Crystal	Symmetry	Case	Method	Remark	E_bind (> 0 attractive, < 0 repulsive) [eV]
Cu	Fm3̄m	C_i–Cl_Cu defect pair, 108-atom host supercell, defects separated by 3.38 Å, no host atom adjacent to both, 6 copper atoms next to the carbon	PBEsol on rescaled r²SCAN geometries	not checked against measurements	0.184